| Crystal | Space group | Theory | Remark | top zone-centre optical mode [cm-1] |
|---|---|---|---|---|
| Cd2SnSiP4 | I-4 | DFT (PBEsol) | without LO-TO splitting | 453 |